Calculations on trigonal Re$_{5}$CN (P$\bar{3}$m1, No. 164) with r2SCAN yield a bulk modulus B of 414 GPa.